First-principles data

Crystal	Space group	System	expt.	Theory	Remark	Result
anatase (TiO$_2$)	-	(100)-plane biaxial strain: -2%	unstrained TiO2 (anatase, I41/amd): electron mass 1 m_e (single crystal)	PBEsol	-	electron effective mass m* 0.54 mₑ
Hg$_2$TeS	P4/mmm	at 1 GPa	-	revPBE	-	density of states N(E) averaged over approximately E$_F$ ± 0.2 eV 0.436 states/eV per atom; mean magnitude of the group velocity on the Fermi surface 6.943 10⁵ m/s
PdSe$_2$	-	free-standing 2D crystal	-	HSE06@PBE	-	ionization potential 6.05 eV
ZnAl$_6$SnN$_8$	Pm	uniaxial [010] strain of -4.5%	-	PBE	-	unit-cell edge length a 5.205 Å; unit-cell parameter b 6.086 Å; unit-cell parameter c 5.614 Å; calculated density 4.277 g/cm^3; mean nearest-neighbour distance 1.896 Å; minimum distance from Al to its nearest neighbors 1.851 Å
Mo$_3$Ru$_3$Al$_5$	Cm	-	-	SCAN	doubtful: it includes the strain energy of another functional's geometry	heat of formation -0.27 eV atom⁻¹
W$_6$CdPbSe$_6$	P-6	-	-	PBE	-	heat of formation -0.16 eV atom⁻¹
CdHgS2	P-4m2	-1% uniaxial strain along [110]	-	MACE-MPA-0 (machine-learned potential)	without LO-TO splitting	top zone-centre optical mode 257 cm^-1
BaCeO$_2$F$_2$	R3m	(10-10)-plane biaxial strain: -1%	-	PBE	-	unit-cell parameter c 20.65 Å; calculated density 5.715 g/cm^3; mean nearest-neighbour distance 2.343 Å; minimum distance from O to its nearest neighbors 2.054 Å; maximum first-shell bond length around oxygen 2.942 Å; (10-10) out-of-plane strain 1.407 %
ZrMnNi2	Amm2	-	-	AM05	doubtful: it includes the strain energy of another functional's geometry	heat of formation -0.11 eV atom⁻¹
GeP	-	free-standing 2D crystal	-	PBEsol	-	ionization potential 5.59 eV
Mg$_2$SnSiO$_6$	R3	(0001) plane strained biaxially by +3%, remaining dimensions unchanged	-	PBE	-	computed VBM–CBM gap 2.85 eV
TlMnF$_3$	Pm-3m	uniaxial [001] strain of +2.25%	-	TPSS	-	electron effective mass m* 0.48 mₑ
TaMoS$_2$Te$_2$	P3m1	-	-	SCAN	-	density of states N(E) averaged over approximately E$_F$ ± 0.2 eV 0.549 states/eV per atom
SnGeO4	Pmn21	+2% uniaxial strain along [100], other dimensions held	-	PBEsol	-	mean nearest-neighbour distance 1.950 Å; minimum distance from Sn to its nearest neighbors 2.044 Å; maximum first-shell bond length around tin 2.088 Å
Mo$_4$Se$_3$S$_5$	Cm	(100)-plane biaxial strain: -3.6%	-	PET-OMat-S+D3(BJ) (machine-learned potential)	-	cell volume per atom 17.3 A^3/atom
NbWO$_5$	I4mm	at 20 GPa	-	PBEsol	-	unit-cell edge length a 5.226 Å; unit-cell parameter c 6.859 Å; calculated density 6.324 g/cm^3; mean nearest-neighbour distance 1.819 Å; average Nb-site bond length (5 nearest neighbors) 1.900 Å